| compound | space group | case | method | remark | result |
|---|---|---|---|---|---|
| diamond cubic silicon | - | bismuth substitutional, charge +1, defect conc. 1E20 cm-3, w/o free-carrier scattering | PBEsol (partly with r²SCAN force constants) + T-matrix and Boltzmann transport | the same calculation in r2SCAN missed its lab check on dopants that give free carriers; from a small supercell, whose images affect the defect strongly | average defect scattering rate of 1 THz phonons from mass contrast alone 2.1 ns⁻¹; average defect scattering rate of 1.5 THz phonons from mass contrast alone 25 ns⁻¹; average defect scattering rate of 2 THz phonons from mass contrast alone 510 ns⁻¹; average defect scattering rate of 3 THz phonons from mass contrast alone 70 ns⁻¹; average defect scattering rate of 4 THz phonons from mass contrast alone 49 ns⁻¹; average defect scattering rate of 6 THz phonons from mass contrast alone 61 ns⁻¹ |
| alpha-gallium(III) oxide | - | substitutional phosphorus impurity at the gallium site, charge +2, defect conc. 1E20 cm-3, w/o free-carrier scattering | r²SCAN + T-matrix and Boltzmann transport | this method missed its lab check on dopants that give free carriers | average defect scattering rate of 1.5 THz phonons from mass contrast alone 0.071 ns⁻¹; average defect scattering rate of 2 THz phonons from mass contrast alone 0.23 ns⁻¹; average defect scattering rate of 3 THz phonons from mass contrast alone 1.3 ns⁻¹; average defect scattering rate of 4 THz phonons from mass contrast alone 6.9 ns⁻¹; average defect scattering rate of 6 THz phonons from mass contrast alone 29 ns⁻¹; average defect scattering rate of 8 THz phonons from mass contrast alone 40 ns⁻¹ |
| wurtzite beryllium oxide | P6$_{3}$mc | substitutional hydrogen impurity at the oxygen site, q = -1, H relaxed off-site to a vacancy–interstitial-like geometry, no electron–phonon scattering, defect density 1e20 cm⁻³ | HSE06 (partly with r²SCAN force constants) + T-matrix and Boltzmann transport | the same calculation in r2SCAN missed its lab check on dopants that give free carriers | average defect scattering rate of 3 THz phonons from mass contrast alone 0.12 ns⁻¹; average defect scattering rate of 4 THz phonons from mass contrast alone 0.35 ns⁻¹; average defect scattering rate of 6 THz phonons from mass contrast alone 1.5 ns⁻¹; average defect scattering rate of 8 THz phonons from mass contrast alone 4.2 ns⁻¹; average defect scattering rate of 12 THz phonons from mass contrast alone 25 ns⁻¹; average defect scattering rate of 16 THz phonons from mass contrast alone 48 ns⁻¹ |
| 3C-silicon carbide | - | substitutional gold impurity at the silicon site, 1×10^20 uncharged defects per cm³, each with 3 unpaired electrons | HSE06 (partly with r²SCAN force constants) + T-matrix and Boltzmann transport | the same calculation in r2SCAN missed its lab check; leaves out scattering by the defect's spin or reorientation; from a small supercell, whose images affect the defect strongly | average defect scattering rate of 2 THz phonons from mass contrast alone 3.9 ns⁻¹; average defect scattering rate of 3 THz phonons from mass contrast alone 54 ns⁻¹; average defect scattering rate of 4 THz phonons from mass contrast alone 780 ns⁻¹; average defect scattering rate of 6 THz phonons from mass contrast alone 130 ns⁻¹; average defect scattering rate of 8 THz phonons from mass contrast alone 65 ns⁻¹; average defect scattering rate of 12 THz phonons from mass contrast alone 64 ns⁻¹ |
| cubic boron arsenide | - | substitutional cobalt impurity at the boron site, charge state -1, 3 unpaired electrons, free-carrier scattering neglected, defect concentration 1 × 10²⁰ cm⁻³ | PBEsol (partly with r²SCAN force constants) + T-matrix and Boltzmann transport | the same calculation in r2SCAN missed its lab check on dopants that give free carriers; leaves out scattering by the defect's spin or reorientation; from a small supercell, whose images affect the defect strongly | average defect scattering rate of 1.5 THz phonons from mass contrast alone 0.11 ns⁻¹; average defect scattering rate of 2 THz phonons from mass contrast alone 0.42 ns⁻¹; average defect scattering rate of 3 THz phonons from mass contrast alone 3.6 ns⁻¹; average defect scattering rate of 4 THz phonons from mass contrast alone 25 ns⁻¹; average defect scattering rate of 6 THz phonons from mass contrast alone 14 ns⁻¹; average defect scattering rate of 8 THz phonons from mass contrast alone 6.4 ns⁻¹ |
| zinc-blende gallium arsenide | F$\bar{4}$3m | substitutional chlorine impurity at the arsenic site, charge +2, defect conc. 1E20 cm-3, w/o free-carrier scattering | HSE06 (partly with r²SCAN force constants) + T-matrix and Boltzmann transport | the same calculation in r2SCAN missed its lab check on dopants that give free carriers; rough, as a distortion around the defect is nearly unstable | average defect scattering rate of 0.5 THz phonons from mass contrast alone 0.0033 ns⁻¹; average defect scattering rate of 1 THz phonons from mass contrast alone 0.057 ns⁻¹; average defect scattering rate of 1.5 THz phonons from mass contrast alone 0.35 ns⁻¹; average defect scattering rate of 2 THz phonons from mass contrast alone 2.0 ns⁻¹; average defect scattering rate of 3 THz phonons from mass contrast alone 8.7 ns⁻¹; average defect scattering rate of 4 THz phonons from mass contrast alone 2.6 ns⁻¹ |
| zinc-blende aluminum arsenide | F$\bar{4}$3m | substitutional magnesium impurity at the aluminum site, charge -1, defect conc. 1E20 cm-3, w/o free-carrier scattering | r²SCAN + T-matrix and Boltzmann transport | this method missed its lab check on dopants that give free carriers | average defect scattering rate of 0.5 THz phonons from mass contrast alone 2e-05 ns⁻¹; average defect scattering rate of 1 THz phonons from mass contrast alone 0.00035 ns⁻¹; average defect scattering rate of 1.5 THz phonons from mass contrast alone 0.0021 ns⁻¹; average defect scattering rate of 2 THz phonons from mass contrast alone 0.0095 ns⁻¹; average defect scattering rate of 3 THz phonons from mass contrast alone 0.10 ns⁻¹; average defect scattering rate of 4 THz phonons from mass contrast alone 0.10 ns⁻¹ |
| indium gallium zinc oxide | R3m | substitutional chromium impurity at the indium site, ordered supercell, q = 0, 3 unpaired spins, defect density 1e20 cm⁻³ | r²SCAN + T-matrix and Boltzmann transport | this method missed its lab check; leaves out scattering by the defect's spin or reorientation; the real, disordered material conducts heat much less well | average defect scattering rate of 0.5 THz phonons from mass contrast alone 0.0045 ns⁻¹; average defect scattering rate of 1 THz phonons from mass contrast alone 0.067 ns⁻¹; average defect scattering rate of 1.5 THz phonons from mass contrast alone 0.35 ns⁻¹; average defect scattering rate of 2 THz phonons from mass contrast alone 0.84 ns⁻¹; average defect scattering rate of 3 THz phonons from mass contrast alone 11 ns⁻¹; average defect scattering rate of 4 THz phonons from mass contrast alone 16 ns⁻¹ |
| zinc-blende Ge$_{0.5}$Si$_{0.5}$ | - | substitutional hafnium impurity at the germanium site, ordered approximant, 1e20 defects/cc, charge state 0, Hf in its relaxed off-site position | HSE06 (partly with r²SCAN force constants) + T-matrix and Boltzmann transport | the same calculation in r2SCAN missed its lab check; from a small supercell, whose images affect the defect strongly; the real, disordered material conducts heat much less well | average defect scattering rate of 0.5 THz phonons from mass contrast alone 0.021 ns⁻¹; average defect scattering rate of 1 THz phonons from mass contrast alone 0.44 ns⁻¹; average defect scattering rate of 1.5 THz phonons from mass contrast alone 3.8 ns⁻¹; average defect scattering rate of 2 THz phonons from mass contrast alone 41 ns⁻¹; average defect scattering rate of 3 THz phonons from mass contrast alone 57 ns⁻¹; average defect scattering rate of 4 THz phonons from mass contrast alone 35 ns⁻¹ |
| beta-Si3N4 | P63/m | Sc on Si's site, charge -1, no free-carrier scattering, 1e20 defects/cm³ | HSE06 (partly with r²SCAN force constants) + T-matrix and Boltzmann transport | the same calculation in r2SCAN missed its lab check on dopants that give free carriers; this method makes the pure crystal's conductivity far too high | average defect scattering rate of 2 THz phonons from mass contrast alone 0.049 ns⁻¹; average defect scattering rate of 3 THz phonons from mass contrast alone 0.35 ns⁻¹; average defect scattering rate of 4 THz phonons from mass contrast alone 0.96 ns⁻¹; average defect scattering rate of 6 THz phonons from mass contrast alone 8.5 ns⁻¹; average defect scattering rate of 8 THz phonons from mass contrast alone 21 ns⁻¹; average defect scattering rate of 12 THz phonons from mass contrast alone 18 ns⁻¹ |
| wurtzite aluminum nitride | - | substitutional hydrogen impurity at the nitrogen site, q = -1, S = 1/2, H displaced into an interstitial-vacancy-like configuration, defect density 1e20 cm⁻³, without electron-phonon scattering | PBEsol (partly with r²SCAN force constants) + T-matrix and Boltzmann transport | the same calculation in r2SCAN missed its lab check on dopants that give free carriers; leaves out scattering by the defect's spin or reorientation; the change in the bonds probably reaches beyond the atoms calculated; from a small supercell, whose images affect the defect strongly | average defect scattering rate of 2 THz phonons from mass contrast alone 0.029 ns⁻¹; average defect scattering rate of 3 THz phonons from mass contrast alone 0.14 ns⁻¹; average defect scattering rate of 4 THz phonons from mass contrast alone 0.40 ns⁻¹; average defect scattering rate of 6 THz phonons from mass contrast alone 1.9 ns⁻¹; average defect scattering rate of 8 THz phonons from mass contrast alone 8.1 ns⁻¹; average defect scattering rate of 12 THz phonons from mass contrast alone 5.7 ns⁻¹ |
| zincite (zinc oxide) | - | substitutional nickel impurity at the zinc site, charge state +1, 3 unpaired electrons, free-carrier scattering neglected, defect concentration 1 × 10²⁰ cm⁻³ | r²SCAN + T-matrix and Boltzmann transport | this method missed its lab check on dopants that give free carriers; leaves out scattering by the defect's spin or reorientation | average defect scattering rate of 1.5 THz phonons from mass contrast alone 0.010 ns⁻¹; average defect scattering rate of 2 THz phonons from mass contrast alone 0.037 ns⁻¹; average defect scattering rate of 3 THz phonons from mass contrast alone 0.51 ns⁻¹; average defect scattering rate of 4 THz phonons from mass contrast alone 0.89 ns⁻¹ |
| cubic indium(III) oxide | - | substitutional vanadium impurity at the indium site, indium site of C2 point symmetry, charge q = +2, scattering from mobile carriers omitted, [defect] = 1 × 10²⁶ m⁻³ | r²SCAN + T-matrix and Boltzmann transport | this method missed its lab check on dopants that give free carriers | average defect scattering rate of 0.5 THz phonons from mass contrast alone 0.0048 ns⁻¹; average defect scattering rate of 1 THz phonons from mass contrast alone 0.073 ns⁻¹; average defect scattering rate of 1.5 THz phonons from mass contrast alone 0.36 ns⁻¹; average defect scattering rate of 2 THz phonons from mass contrast alone 1.1 ns⁻¹; average defect scattering rate of 3 THz phonons from mass contrast alone 6.0 ns⁻¹; average defect scattering rate of 4 THz phonons from mass contrast alone 24 ns⁻¹ |
| diamond-cubic germanium | - | lithium substitutional, charge state -1, 2 unpaired electrons, free-carrier scattering neglected, defect concentration 1 × 10²⁰ cm⁻³ | HSE06 (partly with r²SCAN force constants) + T-matrix and Boltzmann transport | the same calculation in r2SCAN missed its lab check on dopants that give free carriers; leaves out scattering by the defect's spin or reorientation; rough, as its electronic state depends on the k-points; rough, as an atom is too loosely held to be harmonic | average defect scattering rate of 0.5 THz phonons from mass contrast alone 0.0083 ns⁻¹; average defect scattering rate of 1 THz phonons from mass contrast alone 0.13 ns⁻¹; average defect scattering rate of 1.5 THz phonons from mass contrast alone 0.73 ns⁻¹; average defect scattering rate of 2 THz phonons from mass contrast alone 4.1 ns⁻¹; average defect scattering rate of 3 THz phonons from mass contrast alone 29 ns⁻¹; average defect scattering rate of 4 THz phonons from mass contrast alone 56 ns⁻¹ |
| corundum (aluminum oxide) | - | substitutional chromium impurity at the aluminum site, 1×10^20 uncharged defects per cm³, each with 3 unpaired electrons | HSE06 (partly with r²SCAN force constants) + T-matrix and Boltzmann transport | the same calculation in r2SCAN missed its lab check; leaves out scattering by the defect's spin or reorientation | average defect scattering rate of 2 THz phonons from mass contrast alone 0.069 ns⁻¹; average defect scattering rate of 3 THz phonons from mass contrast alone 0.42 ns⁻¹; average defect scattering rate of 4 THz phonons from mass contrast alone 1.8 ns⁻¹; average defect scattering rate of 6 THz phonons from mass contrast alone 28 ns⁻¹; average defect scattering rate of 8 THz phonons from mass contrast alone 62 ns⁻¹; average defect scattering rate of 12 THz phonons from mass contrast alone 30 ns⁻¹ |
| wurtzite gallium nitride | - | substitutional niobium impurity at the gallium site, charge +2, defect conc. 1E20 cm-3, w/o free-carrier scattering | PBEsol (partly with r²SCAN force constants) + T-matrix and Boltzmann transport | the same calculation in r2SCAN missed its lab check on dopants that give free carriers; from a small supercell, whose images affect the defect strongly | average defect scattering rate of 1 THz phonons from mass contrast alone 0.0056 ns⁻¹; average defect scattering rate of 1.5 THz phonons from mass contrast alone 0.031 ns⁻¹; average defect scattering rate of 2 THz phonons from mass contrast alone 0.11 ns⁻¹; average defect scattering rate of 3 THz phonons from mass contrast alone 0.86 ns⁻¹; average defect scattering rate of 4 THz phonons from mass contrast alone 7.2 ns⁻¹; average defect scattering rate of 6 THz phonons from mass contrast alone 8.4 ns⁻¹ |
| cubic gallium phosphide | - | substitutional titanium impurity at the gallium site, charge +1, defect conc. 1E20 cm-3, w/o free-carrier scattering | PBEsol (partly with r²SCAN force constants) + T-matrix and Boltzmann transport | the same calculation in r2SCAN missed its lab check on dopants that give free carriers; from a small supercell, whose images affect the defect strongly | average defect scattering rate of 0.5 THz phonons from mass contrast alone 0.0011 ns⁻¹; average defect scattering rate of 1 THz phonons from mass contrast alone 0.019 ns⁻¹; average defect scattering rate of 1.5 THz phonons from mass contrast alone 0.12 ns⁻¹; average defect scattering rate of 2 THz phonons from mass contrast alone 0.58 ns⁻¹; average defect scattering rate of 3 THz phonons from mass contrast alone 9.2 ns⁻¹ |
| zinc-blende BP | F-43m | As on B's site, charge +1, 1 unpaired electron, no free-carrier scattering, 1e20 defects/cm³ | PBEsol (partly with r²SCAN force constants) + T-matrix and Boltzmann transport | the same calculation in r2SCAN missed its lab check on dopants that give free carriers; leaves out scattering by the defect's spin or reorientation; from a small supercell, whose images affect the defect strongly | average defect scattering rate of 1.5 THz phonons from mass contrast alone 0.18 ns⁻¹; average defect scattering rate of 2 THz phonons from mass contrast alone 0.66 ns⁻¹; average defect scattering rate of 3 THz phonons from mass contrast alone 5.1 ns⁻¹; average defect scattering rate of 4 THz phonons from mass contrast alone 35 ns⁻¹; average defect scattering rate of 6 THz phonons from mass contrast alone 180 ns⁻¹; average defect scattering rate of 8 THz phonons from mass contrast alone 74 ns⁻¹ |
| cubic aluminum antimonide | - | substitutional boron impurity at the aluminum site, neutral charge state, defect density 1×10²⁰ cm⁻³ | HSE06 (partly with r²SCAN force constants) + T-matrix and Boltzmann transport | the same calculation in r2SCAN missed its lab check | average defect scattering rate of 0.5 THz phonons from mass contrast alone 0.0011 ns⁻¹; average defect scattering rate of 1 THz phonons from mass contrast alone 0.021 ns⁻¹; average defect scattering rate of 1.5 THz phonons from mass contrast alone 0.17 ns⁻¹; average defect scattering rate of 2 THz phonons from mass contrast alone 0.99 ns⁻¹; average defect scattering rate of 3 THz phonons from mass contrast alone 1.8 ns⁻¹ |
| wurtzite InN | P63mc | P on N's site, neutral, 1e20 defects/cm³ | PBEsol (partly with r²SCAN force constants) + T-matrix and Boltzmann transport | the same calculation in r2SCAN missed its lab check; the host's gap nearly or wholly closes in this functional | average defect scattering rate of 0.5 THz phonons from mass contrast alone 0.00047 ns⁻¹; average defect scattering rate of 1 THz phonons from mass contrast alone 0.0074 ns⁻¹; average defect scattering rate of 1.5 THz phonons from mass contrast alone 0.038 ns⁻¹; average defect scattering rate of 2 THz phonons from mass contrast alone 0.14 ns⁻¹; average defect scattering rate of 3 THz phonons from mass contrast alone 0.68 ns⁻¹; average defect scattering rate of 4 THz phonons from mass contrast alone 0.44 ns⁻¹ |
| rock-salt magnesium oxide | - | substitutional cerium impurity at the magnesium site, charge +2, defect conc. 1E20 cm-3, w/o free-carrier scattering | r²SCAN + T-matrix and Boltzmann transport | this method missed its lab check on dopants that give free carriers | average defect scattering rate of 2 THz phonons from mass contrast alone 3.7 ns⁻¹; average defect scattering rate of 3 THz phonons from mass contrast alone 68 ns⁻¹; average defect scattering rate of 4 THz phonons from mass contrast alone 450 ns⁻¹; average defect scattering rate of 6 THz phonons from mass contrast alone 59 ns⁻¹; average defect scattering rate of 8 THz phonons from mass contrast alone 28 ns⁻¹; average defect scattering rate of 12 THz phonons from mass contrast alone 21 ns⁻¹ |
| BN | F-43m | Be on B's site, charge -1, no free-carrier scattering, 1e20 defects/cm³ | PBEsol (partly with r²SCAN force constants) + T-matrix and Boltzmann transport | the same calculation in r2SCAN missed its lab check on dopants that give free carriers | average defect scattering rate of 3 THz phonons from mass contrast alone 0.00048 ns⁻¹; average defect scattering rate of 4 THz phonons from mass contrast alone 0.0015 ns⁻¹; average defect scattering rate of 6 THz phonons from mass contrast alone 0.0082 ns⁻¹; average defect scattering rate of 8 THz phonons from mass contrast alone 0.028 ns⁻¹; average defect scattering rate of 12 THz phonons from mass contrast alone 0.18 ns⁻¹; average defect scattering rate of 16 THz phonons from mass contrast alone 0.83 ns⁻¹ |
| monoclinic hafnia | P2$_{1}$/c | substitutional sodium impurity at the hafnium site, charge -3, defect conc. 1E20 cm-3, w/o free-carrier scattering | r²SCAN + T-matrix and Boltzmann transport | this method missed its lab check on dopants that give free carriers; the host's anharmonic force constants fit less well than usual | average defect scattering rate of 1.5 THz phonons from mass contrast alone 0.76 ns⁻¹; average defect scattering rate of 2 THz phonons from mass contrast alone 2.3 ns⁻¹; average defect scattering rate of 3 THz phonons from mass contrast alone 13 ns⁻¹; average defect scattering rate of 4 THz phonons from mass contrast alone 38 ns⁻¹; average defect scattering rate of 6 THz phonons from mass contrast alone 52 ns⁻¹; average defect scattering rate of 8 THz phonons from mass contrast alone 18 ns⁻¹ |
| zinc-blende indium phosphide | - | substitutional oxygen impurity at the phosphorus site, charge -1, defect conc. 1E20 cm-3, w/o free-carrier scattering | r²SCAN + T-matrix and Boltzmann transport | this method missed its lab check on dopants that give free carriers | average defect scattering rate of 0.5 THz phonons from mass contrast alone 0.00085 ns⁻¹; average defect scattering rate of 1 THz phonons from mass contrast alone 0.017 ns⁻¹; average defect scattering rate of 1.5 THz phonons from mass contrast alone 0.14 ns⁻¹; average defect scattering rate of 2 THz phonons from mass contrast alone 0.73 ns⁻¹; average defect scattering rate of 3 THz phonons from mass contrast alone 0.56 ns⁻¹ |